DFT results

Formula; System; Functional; Remark; Energy difference from the polar Pca2_1 film, E − E_film(Pca2_1) [meV per formula unit]
P21/c Hf0.5Zr0.5O2 with 3.12% of the cations replaced by Sr, charge-balanced by O vacancies at 1.56% site concentration; Zr16Hf15SrO63 SQS supercell, one configuration, matched to the polar phase's (111) plane at +1% biaxial strain, own lowest-energy orientation; r²SCAN+rVV10; not checked against measurements; 29.8
t-ZrO2 (P42/nmc); +3% biaxial strain relative to the polar phase's (011) plane, lowest-energy orientation for this phase; HSE06 on r²SCAN+rVV10 geometries; "the same calculation in r2SCAN+rVV10 missed its lab check; the tetragonal cell is distorted, and is tetragonal only on average"; 30.9